First-principles data

Mg5Ga [Cmmm] by r2SCAN => mean Mg Bader volume 14.6 Å³, mean Ga Bader volume 52.5 Å³
ordered TaW₀.₇₅Mo₀.₂₅ [Pmmm] by r2SCAN => mean Ta Bader volume 14.9 Å³, mean W Bader volume 19.0 Å³, mean Mo Bader volume 17.5 Å³
ZnIr₄B₃ [Pmmm] by r2SCAN => mean Ir Bader volume 15.7 Å³, mean Zn Bader volume 10.9 Å³, mean B Bader volume 6.0 Å³
C₁₀H₁₁CoNO₈ [P2₁] by r2SCAN+rVV10 => mean N Bader volume 10.6 Å³, mean H Bader volume 3.7 Å³, mean Co Bader volume 9.3 Å³, mean C Bader volume 8.1 Å³, mean O Bader volume 15.5 Å³
Mn₃Cs₂Se₄ [Ibam] by r2SCAN+rVV10 => mean Cs Bader volume 36.0 Å³, mean Mn Bader volume 14.6 Å³, mean Se Bader volume 36.1 Å³
NaHg2F8 [C2/m] by r2SCAN+rVV10 => mean Na Bader volume 7.8 Å³, mean Hg Bader volume 15.9 Å³, mean F Bader volume 14.7 Å³
Pd₇V₃ [C2/m] by r2SCAN => mean V Bader volume 10.4 Å³, mean Pd Bader volume 16.4 Å³
SnAgYb [P6̄m2] by r2SCAN => mean Yb Bader volume 17.4 Å³, mean Ag Bader volume 24.6 Å³, mean Sn Bader volume 29.3 Å³